Calculated properties

| Formula | Symmetry | Method | Remark | Enthalpy of formation [eV per atom] |
|---|---|---|---|---|
| Cu4In4TeSe3S4 | P1 | DFT-LDA | doubtful: it includes the strain energy of another functional's geometry | -0.45 |